Computed values

| Compound | Symmetry | Case | Functional | DOS within ~0.4 eV of E<sub>F</sub> [states/eV per atom] |
|---|---|---|---|---|
| Nb<sub>3</sub>Te<sub>4</sub> | P6<sub>3</sub>/m | substitutional scandium impurity at the niobium site, 8.33% Sc doping | DFT-HSE06 | 0.229 |